Crystal	Symmetry	System	Theory	net spin magnetisation per cell [μ_B]	Largest local magnetic moment (spin contribution) [μ_B]
LaYTa₂O₈	P2	W at the Ta position (W_Ta) (site 1 of 2), 1 in 4	DFT-PBE	1	0.862